{"formula": "C1 Ga1 Ta3", "sg": "Cmcm, orthorhombic", "xc": "r2SCAN", "theoretical density [g/cc]": 14.23, "E_compound − E_competing phases [meV per atom]": 4, "crystal binding energy relative to isolated atoms [eV atom⁻¹]": 7.42, "Fermi-level density of states [per eV per atom]": 0.38}
{"formula": "fluorite-type SrCl2", "xc": "r2SCAN", "theoretical density [g/cc]": 3.08, "crystal binding energy relative to isolated atoms [eV atom⁻¹]": 4.30, "experiment": "density = 3.05 g/cm³ (288 to 298 K), cohesive energy = 4.23 eV per atom (heats of formation)"}
{"formula": "B1 Mo1", "sg": "I41/amd, tetragonal", "xc": "PBEsol", "theoretical density [g/cc]": 8.73, "E_compound − E_competing phases [meV per atom]": -104, "Fermi-level density of states [per eV per atom]": 0.32, "experiment": "density = 8.65 g/cm³ (α)"}
{"formula": "As3 Ge3 K1", "sg": "Pnma, orthorhombic", "xc": "r²SCAN+rVV10", "theoretical density [g/cc]": 4.51, "E_compound − E_competing phases [meV per atom]": 13, "crystal binding energy relative to isolated atoms [eV atom⁻¹]": 3.43}
{"formula": "Bi2 Ir1 Mg6", "sg": "P-62m, hexagonal", "xc": "r2SCAN", "theoretical density [g/cc]": 6.11, "E_compound − E_competing phases [meV per atom]": 44, "crystal binding energy relative to isolated atoms [eV atom⁻¹]": 2.73, "Fermi-level density of states [per eV per atom]": 0.49}
{"formula": "Cl2 Ge1 Y2", "sg": "R-3m, rhombohedral", "xc": "r²SCAN+D4", "theoretical density [g/cc]": 4.00, "E_compound − E_competing phases [meV per atom]": -44}
{"formula": "Se8 Tb7", "sg": "Fm-3m, cubic", "xc": "r2SCAN", "theoretical density [g/cc]": 7.62, "E_compound − E_competing phases [meV per atom]": -1, "Fermi-level density of states [per eV per atom]": 0.34}
{"formula": "In10 S14 Sn1", "sg": "Pm, monoclinic", "xc": "r2SCAN", "theoretical density [g/cc]": 4.77, "E_compound − E_competing phases [meV per atom]": 25, "crystal binding energy relative to isolated atoms [eV atom⁻¹]": 3.44, "experiment": "In5Sn0.5S7 (alloy, monoclinic): density = 4.89 g/cm³"}
{"formula": "Ba3 Ca1 Si2", "sg": "P21/m, monoclinic", "xc": "optB86b-vdW", "theoretical density [g/cc]": 4.10, "E_compound − E_competing phases [meV per atom]": 0, "Fermi-level density of states [per eV per atom]": 0.02}
{"formula": "Er1 La3 O6", "sg": "R-3, rhombohedral", "xc": "r2SCAN", "theoretical density [g/cc]": 6.52, "E_compound − E_competing phases [meV per atom]": 5}
{"formula": "Cd1 Te5 Zn4", "sg": "P3m1, trigonal", "xc": "r2SCAN", "theoretical density [g/cc]": 5.63, "E_compound − E_competing phases [meV per atom]": 19, "crystal binding energy relative to isolated atoms [eV atom⁻¹]": 2.38}
{"formula": "Ga1 N3 O1 Sr4", "sg": "Pbca, orthorhombic", "xc": "r2SCAN", "theoretical density [g/cc]": 4.98, "E_compound − E_competing phases [meV per atom]": 65, "crystal binding energy relative to isolated atoms [eV atom⁻¹]": 4.25, "experiment": "density = 4.764 g/cm³ (orthorhombic, single crystal, 150 K, calculated from X-ray cell)"}